According to HSE06, Ca on Al's site next to Mg on Al's site in alpha-Al2O3 (R-3c) (charge -1, spin 1/2, about C1 symmetry, nucleus: Ca with 6 O at 2.08 to 2.33 Å, part of the defect, 2.12 Å from the atom with the most spin) has a ⁴³Ca quadrupolar coupling constant CQ of -4.93 MHz, a quadrupole asymmetry parameter of 0.42, a net unpaired spin inside the atomic Voronoi polyhedron of 0.018 electrons, a s-orbital spin population in the atom's PAW sphere of 0.004 electrons, a p-projected spin magnetization within the atom's PAW sphere of 0.007 electrons and a Nd↑ − Nd↓ in the atom's PAW sphere of 0.010 electrons.
At the DD-PBE0 on HSE06 geometries level, the Ca_{Hf}–Li_{i} complex in baddeleyite-type HfO2 (charge 0, spin 1/2, about C1 symmetry, nucleus: Ca with 7 O at 2.21 to 2.41 Å and 1 Li at 2.34 Å, part of the defect, 2.36 Å from the atom with the most spin) (remark: this charge is never the stable one) shows a ⁴³Ca quadrupolar coupling constant CQ of -2.48 MHz and a net unpaired spin inside the atomic Voronoi polyhedron of 0.009 electrons.
According to HSE06, the Ca_{Al}–Ge_{Al} complex in wurtzite AlN (P63mc, hexagonal) (charge +1, spin 1/2, about C1 symmetry, nucleus: Ca with 5 N at 2.17 to 2.90 Å, part of the defect, 2.21 Å from the atom with the most spin) has a ⁴³Ca quadrupolar coupling constant CQ of -3.43 MHz, a quadrupole asymmetry parameter of 0.29, a net unpaired spin inside the atomic Voronoi polyhedron of 0.049 electrons, a s-orbital spin population in the atom's PAW sphere of 0.006 electrons, a p-projected spin magnetization within the atom's PAW sphere of 0.014 electrons and a Nd↑ − Nd↓ in the atom's PAW sphere of 0.032 electrons.
According to PBEsol on HSE06 geometries, Ca_{Ga} in hexagonal GaN (charge +1, spin 1, about Cs symmetry, nucleus: Ca with 4 N at 2.19 to 2.26 Å, part of the defect, 2.26 Å from the atom with the most spin) (remark: the sign means little, as η is near 1) has a ⁴³Ca quadrupolar coupling constant CQ of -1.95 MHz.